Computed values

non-crystalline GeS₂, reaction Ge-S + H2 → Ge-H + H-S of one molecule with one Ge-S bond, a single typical 2.26 Å bond between the attacked Ge (bound to 4 S) and the leaving S (bound to 2 Ge, bond angle 83°) by rev-vdW-DF2 on r2SCAN+rVV10 geometries (remark: barely checked against measurements; a learned potential made the glass; probably about 0.2 eV too low, to judge by coupled cluster on molecules) => TS energy (relative to the isolated molecule and bare glass) 1.91 eV, barrier to reaction from the molecule's energetically most favourable state beside the bond 1.96 eV